First-principles data

Within rev-vdW-DF2, the reaction CH3C(C)C(CH3)CO* → CH2C(C)C(CH3)CO* + H* on Ru(10-15) is found to have a C-H bond length in the transition state (breaking bond) of 1.44 Å, a rigid-slab imaginary frequency at the first-order saddle point, given as a positive number of 847 1/cm, a net atomic Bader charges summed over the adsorbate in the transition state of -1.27 e and a ΔE_ZPE‡ for the forward reaction of -0.13 eV.